First-principles data

crystal	case	functional	remark	In, Ga and H hyperfine-induced ESR width (SD of the full spectrum about its centre) [mT]	second-moment width √M$_2$ of the full In, Ga and H ESR hyperfine envelope omitting the nucleus with the largest share of M$_2$ [mT]	PR_spin (fraction of cell, ≈160 atoms)
a-GaZnO (Ga:Zn = 1:1)	O vacancy holding one H (charge 0; as H on metal; the missing O was bonded to 2 Ga and 1 Zn; nearest metals Ga at 1.7 Å, Ga at 1.9 Å, Zn at 2.3 Å, Zn at 3.0 Å and Zn at 3.3 Å)	HSE06 on r2SCAN geometries	not checked against measurements; a learned potential made the glass; it may ionize in a larger cell; this form is never the stable one in HSE06	48.5	27.8	0.049
amorphous InGaZnO_x (In/Ga/Zn molar ratio 2/1/2)	O vacancy holding one H (charge 0; as H on metal; the missing O was bonded to 2 In and 1 Ga; nearest metals Ga at 1.6 Å, In at 1.7 Å, Ga at 3.3 Å, In at 3.4 Å and Zn at 3.5 Å)	HSE06 on r2SCAN geometries	not checked against measurements; a learned potential made the glass; it may ionize in a larger cell; this form is never the stable one in HSE06	664.8	11.5	0.026